Calculated properties

1. m-ZrO₂, N_O–N_O, charge -1, spin 1/2, on the O site with 4 Zr at a mean 2.21 Å and the O site with 4 Zr at a mean 2.21 Å, about Ci symmetry, nucleus: Zr with 6 O at 2.05 to 2.30 Å and 1 N at 2.18 Å, 2.18 Å from the atom with the most spin, mean of 2 alike: HSE06 (remark: this charge is never the stable one) Nf↑ − Nf↓ in the atom's PAW sphere 0.001 electrons